Simulation summary

MACE-MPA-0 (machine-learned potential) gives Hf2Ti2VN5 (C2/m) (-1% (001) biaxial strain) a total energy per atom referenced to zero strain of 3.176 meV atom⁻¹ and a mean in-plane stress σ∥ (positive = tensile) of -4.944 GPa.
PBEsol gives Hf2Zr2TiN5 (R-3m) (-0.5% (0001) biaxial strain) a volume per atom of 11.1 Å3/atom.